At the rev-vdW-DF2 level, a Zr atom occupying a Ti lattice site (Zr_Ti) in Pb2TiNbO6 (P4/mmm) (1 of 4 replaced) shows a near-Fermi-level density of states (DOS, window half-width ≈ 0.4 eV) of 0.298 states/eV per atom. According to LDA, a Sn atom occupying a Li lattice site (Sn_Li) in alpha-dilithium oxide (with 3.12% tin) (remark: doubtful) has a net magnetic moment of the simulation cell (spin only) of 0.405 μB and a largest atomic spin magnetic moment of 0.121 μB. According to vdW-DF-cx, the (10-11) surface of Ag2Cu3 (R-3m) (7.0 Å film) (remark: doubtful) has a near-Fermi-level density of states (DOS, window half-width ≈ 0.2 eV) of 0.297 states/eV per atom. At the r2SCAN+D3(BJ) level, a Rb atom occupying a Sr lattice site (Rb_Sr) in strontium dialuminate (SrAl4O7) (C2/c) (1 of 4 replaced) shows a net magnetic moment of the simulation cell (spin only) of 1 μB and a largest atomic spin magnetic moment of 0.513 μB.